compound & space group & method & cell volume per atom [Å^3/atom] \\
\hline
ScSe2Tl & R-3m & PBEsol & 25.0 \\
Hf2O11Sr4Ti2 & Pm & PBEsol & 13.3 \\
GaNiZr4 & P4/mcc & MACE-MPA-0 (machine-learned potential) & 19.6 \\
AgBiF4 & I41md & PBEsol & 18.1 \\